DFT results

crystal  symmetry  system  functional  remark  result
Au2InLaO4  P-3m1, trigonal  -  HSE06  without LO-TO splitting  highest zone-center phonon frequency 670 cm-1
Hf2TiSe4Te2  P3m1  +6.75% shear strain between [11-20] and [0001]  r2SCAN+D3(BJ)  -  mean distance to the nearest neighbour 2.668 Å; shortest distance from Hf to its first shell of neighbours 2.639 Å; longest distance from Hf to its first shell of neighbours 2.872 Å
RaN2  C2/c  -  HSE06  without LO-TO splitting  highest zone-center phonon frequency 1661 cm-1
NaRbS  P4/nmm, tetragonal  -  PBEsol  -  highest zone-centre vibration of the computed cell 229.3 cm⁻¹
BIn2NP2  Cm, monoclinic  under uniaxial strain of -2.25% in the [001] direction  HSE06  -  lowest optical phonon at the zone centre (negative if imaginary) 83.64 cm⁻¹
TiHf2Ge6  C222  -  SevenNet-0 (machine-learned potential)  -  volume 17.2 Å³/atom
AuS2Y  P2/m, monoclinic  -  PBEsol  doubtful  mean electronic relative permittivity 9.915; long-wavelength refractive index (mean over directions) 3.149
CdHgSeTe3Zn2  Cm, monoclinic  under biaxial strain of -1% in the (001) plane  PET-OMAD-S+D3(BJ) (machine-learned potential)  -  volume 28.3 Å³/atom